DFT results

## ScHf<sub>5</sub> in P-62m, no. 189
PBEsol results
formation energy: -0.01 eV/atom